PdCu₁₄Ge (space group Amm2, orthorhombic) | DFT (r2SCAN) | ωp: 5.60 eV | RMS Fermi velocity: 6.69 ×10⁵ m/s | ρ·λ: 11.2 ×10⁻¹⁶ Ω m² | min. plasma freq.: 5.58 eV | ħω_p (max): 5.64 eV | ρλ product along the best axis: 11.0 ×10⁻¹⁶ Ω m²
Na4Ga3Ge3O12I (space group P-43n) | DFT (r2SCAN) | r2SCAN band gap without spin-orbit coupling: 3.53 eV